GGA-PBEsol run on strontium silver selenide (SrAg2Se2) [P-3m1] finished: directionally averaged hole effective mass (harmonic mean) = 0.163 m_0, isotropic shear modulus μ (Hill approximation) = 17.12 GPa, modulus of elasticity (Hill average) = 46.68 GPa, C11 = 91.93 GPa, C12 = 42.82 GPa
r²SCAN run on Mg4S2SeTe [Amm2] finished: directionally averaged hole effective mass (harmonic mean) = 0.548 m_0
GGA-PBEsol run on Cu2CdSiS4 [Pc] finished: directionally averaged hole effective mass (harmonic mean) = 0.550 m_0, isotropic shear modulus μ (Hill approximation) = 30.26 GPa, modulus of elasticity (Hill average) = 80.96 GPa, Hill-averaged Poisson ratio = 0.338, longitudinal acoustic velocity (polycrystalline average) = 5.300 km s⁻¹
LDA run on ordered Na0.5Li1.5SrS2 [Cm] finished: directionally averaged hole effective mass (harmonic mean) = 0.684 m_0
HSE06 run on ordered MgAl0.5Ga0.5AsO [Pc] finished: directionally averaged hole effective mass (harmonic mean) = 1.293 m_0, mixing energy relative to MgGaAsO and MgAlAsO in the Pca21 structure = 0.396 meV per atom
HSE06 run on Cs2Rb2BeAs2 [R-3m] finished: directionally averaged hole effective mass (harmonic mean) = 1.370 m_0, isotropic shear modulus μ (Hill approximation) = 5.32 GPa, modulus of elasticity (Hill average) = 14.15 GPa, C11 = 23.47 GPa, C12 = 9.95 GPa, C13 = 6.88 GPa
r²SCAN run on Li2PbGeSe4 [I-42m] finished: directionally averaged hole effective mass (harmonic mean) = 0.580 m_0
GGA-PBEsol run on Fr2RbBiH3F3 [Fmm2] finished: directionally averaged hole effective mass (harmonic mean) = 0.979 m_0, highest Γ-point phonon frequency of the simulation cell = 1332 cm^-1
MVS run on LaAlPAs [Cm] finished: directionally averaged hole effective mass (harmonic mean) = 0.676 m_0
WC run on TaIrGe [F-43m] finished: directionally averaged hole effective mass (harmonic mean) = 0.661 m_0
mBEEF run on sodium magnesium thallium fluoride (NaMgTlF4) [I4mm] finished: directionally averaged hole effective mass (harmonic mean) = 1.228 m_0
r²SCAN run on ScTaO4 (scandium tantalate) [Pnc2] (remark: doubtful) finished: directionally averaged hole effective mass (harmonic mean) = 2.707 m_0
AM05 run on potassium sodium zinc hydride (KNa2ZnH5) [Immm] finished: directionally averaged hole effective mass (harmonic mean) = 0.476 m_0
GGA-PBEsol run on ordered Sc0.4In0.4Al0.2N [C2/m] finished: directionally averaged hole effective mass (harmonic mean) = 0.714 m_0, isotropic shear modulus μ (Hill approximation) = 125.4 GPa, modulus of elasticity (Hill average) = 311.4 GPa, Hill-averaged Poisson ratio = 0.241, longitudinal acoustic velocity (polycrystalline average) = 7.717 km s⁻¹
HSE06 run on Mg2Si2PSbAs2 [C2] finished: directionally averaged hole effective mass (harmonic mean) = 0.267 m_0, mixing energy relative to Mg2Si2PAs3 and Mg2Si2PSb3 in the C2 structure = 8.677 meV per atom
mBJ run on Na8Se3S [Pm-3m] (remark: doubtful) finished: directionally averaged hole effective mass (harmonic mean) = 1.536 m_0